Simulation summary

1. orthorhombic Y4PdAu3 in Pmm2, (001) face, Y termination above Au and Pd and, on the other side, Y termination above Au and Au: r²SCAN surface energy averaged over both terminations 1.03 J m⁻², isotropic part of the mean tensile surface stress 0.8 N/m
2. orthorhombic Ba3Ga3Si in Imm2, (011) face, Ba termination above Ga and Si and, on the other side, Ba termination above Ba, Ga and Ga: r²SCAN surface energy averaged over both terminations 0.72 J m⁻², isotropic part of the mean tensile surface stress 0.6 N/m